With PBEsol ΔSCF on r2SCAN+rVV10 geometries, we obtain for a surface Hf atom (bonded to 7 O, and to F of the adsorbate; 4.4 Å below the adsorbate-free surface's top heavy atom; one of 2 alike) beside reacted XeF2 (split into Xe (with no bond to the surface) and 2 × F (on Hf)) on amorphous HfO2 with 6.7 OH per nm² (coverage 0.84 per nm²) (remark: its lab check passed, but had no case like this; one small patch, and a learned potential made the glass; its calibration, in a metal, may not carry over; other products may be lower; less sure for a transition metal in a compound) a Hf 4f7/2 core-level binding energy (CLBE, from the surface's pre-adsorption vacuum level, aligned to one measured peak) of 20.23 eV.